formula & system & method & result \\
\hline
manganese–ruthenium neutral-atom pair in isolation & lowest electronic state found, positive if the Ru end is positive & scalar-relativistic r²SCAN & dipole moment at R = 0.25 Å -0.62 D; dipole moment at R = 0.3 Å 0.93 D; dipole moment at R = 0.35 Å 0.45 D; dipole moment at R = 0.4 Å 0.10 D; dipole moment at R = 0.45 Å 0.03 D; dipole moment at R = 0.5 Å 0.39 D \\
gaseous MoO(OSi(CH3)(OSiH3)2)(OH)Br2 & - & ωB97X-D3(BJ) & μ 3.82 D \\